DFT results

formula  theory  remark  thermochemical threshold energy at 0 K [eV]
reaction Nb(CF₃)Cl₄(g) + e⁻ → Nb(CF₃)Cl₃⁺(g, rearranged) + Cl⁻(g) + e⁻  B2GP-PLYP-D3(BJ)//ωB97X-D3(BJ)  not checked against measurements  7.71
gas-phase dissociative electron attachment e⁻ + AsMe2(NEt2) → AsMe(NEt2) + CH3⁻  PBE0-D3(BJ)//ωB97X-D3(BJ)  not checked against measurements  2.58